Simulation summary

Compound; Space group; Case; Functional; Remark; Result
dissociative electron ionisation of an isolated BBr2(SH) molecule giving neutral BBr(SH), Br⁺ and 2 outgoing electrons; -; -; B2GP-PLYP-D3(BJ)//ωB97X-D3(BJ); not checked against measurements; thermochemical onset at 0 K 15.86 eV
methyl-functionalized amorphous SiO2 (model of SiOCH) with 2.8 Si-CH3/nm² and 1.4 OH/nm²; -; "reaction [CHO2]* + Ru(tmm)(CO)3 → [CHO2]Ru(tmm)(CO)2* + CO (Ru(tmm)(CO)3 = tricarbonyl(trimethylenemethane)ruthenium) at a full inhibitor layer of HCOOH (bound by HCOOH + OH* → CHO2* + H2O; 1.4 per nm²), less one molecule per cell,, surface cell area 1.45 nm², p = 10 Pa"; transition-state theory on r²SCAN+rVV10; "not checked against measurements; from a constrained structure, not a true saddle; one patch of a glass that a learned potential made; the slab may have a lower form; with estimated vibrations"; "log10(A / s⁻¹) for the reaction from the adsorbed state at 250 °C 13.1; log10 of the rate constant from the adsorbed state in s⁻¹ at 250 °C -5.6"
breaking of the Si-O bond in a cluster model of SiO2, Si(OSiH3)3-OH, on reaction with HF2⁻ in the aqueous phase; -; extra explicit waters: 3, etchant: 1 M, mechanism: associative; LC-ωPBE-D3(BJ)/SMD//B3LYP-D4; this method missed its lab check; "G(reactant complex) − G(separated reactants) at 25 °C 27.2 kJ/mol; G_rel of the 1st TS (Si–F formation with 2-fold H transfer, 25 °C, separated reactants as reference) 57.3 kJ/mol; G(first intermediate, adduct) − G(separated reactants) at 25 °C 39.5 kJ/mol; relative Gibbs energy of TS2 (2 H transfers, 25 °C, separated reactants = 0) 50.6 kJ/mol; free energy of intermediate 2 (an adduct) with respect to the isolated reactants at 25 °C 41.2 kJ/mol; free energy at 25 °C of the third activated complex (cleavage of the Si-O bond) with the separated reactants taken as zero 55.9 kJ/mol"
gas-phase reaction cyclo[C(CH3)(SiH3)CHCHCHCH] → cyclo[C(CH2)CHCHCHCH] + SiH4; -; -; PBE0-D3(BJ); -; "magnitude of the imaginary vibrational wavenumber at the saddle point 775 cm-1; length of the breaking C-H bond in the transition state 1.323 Å; length of the breaking Si-C bond in the transition state 2.509 Å; length of the forming Si-H bond in the transition state 1.635 Å"
Si2N2O; Cmc21; defect pair of a silicon vacancy and an oxygen-on-nitrogen antisite defect, defect charge of +1; r2SCAN meta-GGA; -; "Bader effective charge of an individual O atom at a distance of 3.3 Å from the defect center -1.64 e; Bader effective charge of an individual Si atom at a distance of 3.4 Å from the defect center 3.09 e; Bader effective charge of an individual O atom at a distance of 3.6 Å from the defect center -1.63 e; ⟨q_Bader⟩ over 2 O atoms at 4.0 Å from the defect centre -1.64 e; Bader effective charge of an individual N atom at a distance of 4.3 Å from the defect center -2.31 e; Bader effective charge of an individual N atom at a distance of 4.4 Å from the defect center -2.28 e"
SiFBr2⁻ formation by electron attachment to gas-phase SiF2Br2 with loss of a neutral fluorine atom; -; -; CCSD(T)//ωB97X-D3(BJ); not checked against measurements; thermochemical onset at 0 K 3.71 eV
clean Si(001)-2×1; -; reaction AsH2C(CH3)3(g) → AsHC(CH3)3* + H* (dissociative adsorption) at neighbouring atoms of two dimers in one row (bare Ge and bare Ge), 2.36 nm² cell; r²SCAN+rVV10; "this method missed its lab check on barriers; the path was followed in a higher electronic state"; "activation energy with respect to the adsorbed reactant 0.60 eV; energy of the transition state above the separated reactants -0.74 eV; reverse barrier 1.13 eV"
wurtzite Al0.83Sc0.17N doped with 8.33% Lu on the cation sites; -; zero pressure, single Al36Sc8Lu4N48 SQS realization, uniform (no nucleation or domain walls) switching through the layered hexagonal structure; HSE06 on r²SCAN+rVV10 geometries; -; calculated VBM–CBM gap (at the transition state) 3.13 eV
RuAl; Pm-3m; randomly placed Mo atoms on Al sites, 11.8 per 100 lattice sites, or 24% of the Al sites; r²SCAN on PBEsol geometries; -; N(EF) 0.33 states/(eV atom)
gas-phase dissociative ionization e⁻ + InH2(NHMe) → InH(NHMe) + H⁺ + 2 e⁻; -; -; r²SCAN-D4//ωB97X-D3(BJ); not checked against measurements; thermochemical onset at 0 K 16.54 eV
ZrO2; P42/nmc; tetragonal structure, in shear on (011) along [100], other stresses relaxed; r2SCAN meta-GGA; -; "Zr-O bond length (most elongated bond of this type) under a shear strain of 4.4% 2.623 Å; Zr-O bond length (most elongated bond of this type) under a shear strain of 5.2% 2.755 Å; Zr-O bond length (most elongated bond of this type) under a shear strain of 7% 2.982 Å"
Sc + Bi system (two neutral atoms in free space); -; lowest-energy electronic state found; scalar-relativistic r²SCAN; -; "HOMO eigenvalue at an interatomic distance of 1.3 Å -3.99 eV; HOMO eigenvalue at an interatomic distance of 1.4 Å -3.97 eV; HOMO eigenvalue at an interatomic distance of 1.5 Å -3.64 eV; HOMO eigenvalue at an interatomic distance of 1.6 Å -3.30 eV; HOMO eigenvalue at an interatomic distance of 1.8 Å -4.21 eV; HOMO eigenvalue at an interatomic distance of 2 Å -4.27 eV"
wurtzite GaN with Ca on 12.5% of the cation sites and Hf on 12.5% of the cation sites; -; stress-free, one quasi-random Ga36Ca6Hf6N48 cell, single domain; r²SCAN+rVV10; -; "frozen-ion piezoelectric constant e33 -0.79 C/m2; internal-strain term of e33 2.16 C/m2; clamped-ion elastic stiffness C33 380 GPa"
initially clean cubic TaN(100) after adsorption of 2.6 Cl atoms per nm²; -; simulation cell with a 0.77 nm² cross-section parallel to the surface; r²SCAN+rVV10; the starting surface has a lower form; "mean net atomic charge (Bader) before modification, surface Ta that gains 1 added Cl neighbours 1.90 e; q_Ta from Bader analysis, averaged over surface Ta with 1 bonded added Cl, after modification 2.14 e; dbb(Ta–N), mean over intact back bonds, before modification, surface Ta bonded to 1 added Cl 2.189 Å; mean bond distance from surface Ta carrying 1 added Cl to its back-bonded N neighbors, intact bonds, after modification 2.225 Å"
zincblende GaAs; -; gold dopant on a gallium site; r2SCAN meta-GGA; this charge state isn't settled; Bader charge on Au for defect charge state q = 0 -0.24 e
non-crystalline In–Ga–Zn oxide with [In]:[Ga]:[Zn] = 1:1:2; -; "Zn atom (neighbours O at 1.90, 1.98, 2.02 and 2.06 Å; nearest metal Zn at 3.05 Å; 2.55 Å from the defect) at interstitial H (charge +1; as a hydroxyl; nearest metals Zn at 2.5 Å, Zn at 2.6 Å, In at 2.8 Å, Zn at 2.8 Å and Zn at 2.9 Å)"; LAK ΔSCF on r²SCAN geometries; "not checked against measurements; a learned potential made the glass; without the cell's charged background, about 0.2 eV higher per unit of positive charge"; XPS chemical shift ΔEb of the Zn 2p level relative to its mean in the defect-free film -0.18 eV
Si3N4/GaN stack with interfaces on the polar GaN faces; -; "Si atom (bonded to 3 N at 1.73 to 2.10 Å and 1 Ga at 2.52 Å; 2.5 Å from the defect's centre; 1.7 Å into the amorphous Si3N4 from the interface at the Ga face (0001) of GaN) at a Ga dangling bond (backed by three N) (charge -1; 0.5 Å into the GaN from the interface at the Ga face (0001) of GaN) in a stack"; HSE06 ΔSCF; "atoms' shifts narrowly missed their lab check; one small model of the interface; the defect has rebonded away from its first site; the frozen core made Si's shifts 12% too large in test molecules"; Si 2p chemical shift from the average binding energy in the bulk-like region of the amorphous Si3N4 in the absence of the defect -0.85 eV
ZnInGaO4; R3m; interstitial Li, in the growth that favours it most, with chemical potentials relative to the elements of -1.93 eV for Li; r²SCAN with HSE06 band edges + a hydrogenic model with r²SCAN's band mass; "a lower state may be missing; not checked against measurements"; defect formation energy ΔHD,q (q = 0, EF = EV) 1.27 eV
beta-Ga2O3; C2/m; Ge on Ga's site, tetrahedral Ga site, charge +1, no free-carrier scattering, averaged over directions; PBEsol (partly with r²SCAN force constants) + T-matrix and Boltzmann transport; "the same calculation in r2SCAN missed its lab check on dopants that give free carriers; the defect's scattering is probably a little low"; threshold defect concentration (10% decrease in lattice thermal conductivity κ_lat, 300 K) 4.7e+20 per cm³
wurtzite-type AlN with magnesium substituted on 8.33% and vanadium on 4.17% of the cation sites; -; fully relaxed Al42Mg4V2N48 supercell, one special quasi-random structure; r²SCAN+rVV10; -; "average Born effective charge of N perpendicular to the c axis -2.53 e; mean Born effective charge of nitrogen parallel to the c axis -2.70 e"
gaseous CoS2; -; name: cobalt disulfide; ωB97M-V//ωB97X-D3(BJ); "the quartet is spin-contaminated, so the true gap may differ much; a ground state's spin is unsure"; electronic energy of the quartet relative to the sextet 0.03 eV
Ti(OiPr)4 adsorbed on bare α-Al2O3(0001); -; molecular adsorption, coverage 0.73 nm⁻²; r²SCAN+rVV10; -; "surface distortion energy 1.63 eV; adsorbate distortion energy 3.86 eV; interaction energy between the distorted adsorbate and distorted surface -10.79 eV; nonlocal dispersion contribution to the adsorption energy -1.14 eV"
an O vacancy in amorphous In-Zn oxide (In:Zn = 1:1); -; 162-atom sample no. 4; DD-PBE0; "a learned potential made the glass; not checked against measurements; the highest saddle's energy is only estimated"; long-range diffusion barrier relative to the most stable site, q = +2 1.46 eV
3C-SiC; -; yttrium dopant on a carbon site, q = +3, Y relaxed off-site, no electron–phonon scattering, defect density 1e20 cm⁻³; r²SCAN + T-matrix and Boltzmann transport; "this method missed its lab check on dopants that give free carriers; the defect's scattering is probably a little low; may not be converged in the phonon mesh"; "lattice thermal conductivity suppression (1 − κL/κL,0) at room temperature 70 %; added lattice thermal resistivity Δ(1/κL) at room temperature 4.7 m K/kW"